Calculated properties

Compound	System	Method	Remark	Segregation energy at the preferred site with respect to the substitutional position in bulk Mo (negative = exothermic) [eV]
La segregated at the Σ9 (114)[1-10] symmetric tilt grain boundary in bcc Mo	areal solute density 1/0.84 nm⁻²	r²SCAN	this method missed its lab check	-3.15
hafnium at the coincidence-lattice interface of molybdenum (110) with the nitrogen-terminated (111) face of TiN	area per solute 0.98 nm², supercell with 14:13 surface cells, rotation angle 0.8°, in-plane strains in TiN of 0.2% and -2.7%	r²SCAN	not checked against measurements; an idealized interface, with no sites tried inside the TiN	-1.50
Ge at the Mo(110)/β-Si3N4(0001) coincidence interface	area per solute 1.05 nm², supercell with 15:2 surface cells, rotation angle 19.5°, in-plane strains in Si3N4 of 3.6% and 1.5%	r²SCAN	not checked against measurements; an idealized interface, with no sites tried inside the Si3N4	-0.98
Bi at the Mo(110)/α-quartz SiO2(0001) coincidence interface with O-terminated SiO2	area per solute 1.19 nm², supercell with 17:6 surface cells, rotation angle 4.7°, in-plane strains in SiO2 of -0.9% and -4.3%	RPBE	not checked against measurements; an idealized interface, with no sites tried inside the SiO2; the partner has distorted	-1.64